Simulation summary

HSE06 hybrid DFT run on Pd3In (Pm-3m), +1.6% uniaxial deformation along [110] finished: lowest optical phonon at the zone centre (negative if imaginary) = 109.0 cm⁻¹
HSE06 hybrid DFT run on BaPdCuAl (R3m) finished: lowest optical phonon at the zone centre (negative if imaginary) = 42.27 cm⁻¹
r2SCAN meta-GGA run on Sn2Si3C3 (Pm) finished: lowest optical phonon at the zone centre (negative if imaginary) = 73.49 cm⁻¹
HSE06 hybrid DFT run on ScTiPt4Al2 (P4/mmm) finished: lowest optical phonon at the zone centre (negative if imaginary) = -44.36 cm⁻¹
r2SCAN meta-GGA run on In3NAs2 (P3m1), (10-10) in-plane biaxial strain of -2% finished: lowest optical phonon at the zone centre (negative if imaginary) = 32.91 cm⁻¹
r²SCAN+D3(BJ) run on Hf2SnS2Se4 (P3m1), -2% uniaxial deformation along [11-20] finished: lowest optical phonon at the zone centre (negative if imaginary) = 17.24 cm⁻¹
r²SCAN+D3(BJ) run on K3RbBeSb2 (R3m) finished: lowest optical phonon at the zone centre (negative if imaginary) = 29.33 cm⁻¹, mean electronic relative permittivity = 4.408, long-wavelength refractive index (mean over directions) = 2.100
MACE-MPA-0 (machine-learned potential) run on CaPdGa2Ge (I4mm) finished: lowest optical phonon at the zone centre (negative if imaginary) = 73.01 cm⁻¹
DFT (PBEsol) run on Sc4Pd3PtBi4 (P-43m), constrained to the Gd4Pd3PtBi4 lattice finished: lowest optical phonon at the zone centre (negative if imaginary) = 61.33 cm⁻¹
rVV10 run on Hf2TiSe3Te3 (P3m1), +4.5% uniaxial deformation along [11-20] finished: lowest optical phonon at the zone centre (negative if imaginary) = 17.58 cm⁻¹
MACE-MPA-0 (machine-learned potential) run on SnGe2Si5 (Pmm2) finished: lowest optical phonon at the zone centre (negative if imaginary) = 69.94 cm⁻¹
B3LYP run on argutite (germanium dioxide), +2.25% shear deformation between [001] and [110] finished: lowest optical phonon at the zone centre (negative if imaginary) = 177.0 cm⁻¹
PET-OMat-S+D3(BJ) (machine-learned potential) run on AgCuIn2Te4 (I-4), at 3 GPa finished: lowest optical phonon at the zone centre (negative if imaginary) = 17.86 cm⁻¹
DFT (PBEsol) run on CdBe3Te4 (R3m) finished: lowest optical phonon at the zone centre (negative if imaginary) = 32.23 cm⁻¹, mean electronic relative permittivity = 7.963, long-wavelength refractive index (mean over directions) = 2.822, birefringence (extraordinary less ordinary index) = 0.085
DFT (PBEsol) run on wurtzite zinc sulfide (P6_3mc), +0.75% uniaxial deformation along [1-100] finished: lowest optical phonon at the zone centre (negative if imaginary) = 68.80 cm⁻¹, mean lattice thermal conductivity at 300 K = 39.63 W/(m K), lattice thermal conductivity across the c axis at 300 K = 39.88 W/(m K), lattice thermal conductivity along the c axis at 300 K = 39.15 W/(m K), mean lattice thermal conductivity at 300 K with a single isotope of each element = 44.85 W/(m K); vs measured: unstrained ZnS (sphalerite, F-43m): thermal conductivity 26.6 W/(m K); unstrained ZnS (wurtzite, P63mc): thermal conductivity 27 W/(m K) (in the basal plane); unstrained ZnS (zincblende, F-43m): thermal conductivity 0.264 W/(cm K) (273 K)
r2SCAN meta-GGA run on Be3CdS2Se2 (R3m) finished: lowest optical phonon at the zone centre (negative if imaginary) = 43.67 cm⁻¹, mean electronic relative permittivity = 5.625, long-wavelength refractive index (mean over directions) = 2.372